At the r²SCAN level, the point defect F(O) in α-aluminium oxide (q = +1, point group C2) shows an average F–Al bond length over 2 bonds to the defect F of 1.936 Å and a net μ_spin of 0 μ_B.